According to DFT (PBEsol), a (101̄0)-oriented Hf₂ZnC surface (P6₃/mmc, hexagonal) (thickness t = 14.0 Å) has a DOS near EF (about ±0.2 eV) of 0.636 states/eV per atom.

At the DFT (r2SCAN) level, the neutral aluminum vacancy (VAl) in KAlSiO₄ (I4̄, tetragonal) (28-atom cell, μi = μi(pure element)) shows a formation energy of 14.21 eV.

At the DFT (PBEsol) level, Al substituting for Ge in IrNiGe2Si2 (R-3m) (1 in 8) shows a DOS near EF (about ±0.4 eV) of 0.303 states/eV per atom.

At the rev-vdW-DF2 level, substitutional scandium on the yttrium site (ScY) in SrY₂Sn₉ (P4/mmm, tetragonal) (substituted fraction x = 1/4) shows a DOS near EF (about ±0.4 eV) of 0.495 states/eV per atom.

At the DFT (PBEsol) level, the (100) surface of In5P4As (I-4) (9.3 Å film) shows a theoretical Eg of 0.80 eV.

According to DFT (r2SCAN), a neutral Na vacancy in NaLi2LaBi2 (C2/m) (24-atom cell, from the pure elements) has a formation energy of 1.14 eV.

At the DFT (PBEsol) level, V substituting for Ta (site 2 of 2) in Ta4GaGeC2 (P-6m2) (1 in 16) shows a DOS near EF (about ±0.4 eV) of 0.412 states/eV per atom.

According to PBE0@PBE, a (001)-oriented Ba₂HfO₄ surface (I4/mmm, tetragonal) (thickness t = 20.0 Å) has a theoretical smallest direct gap of 4.931 eV.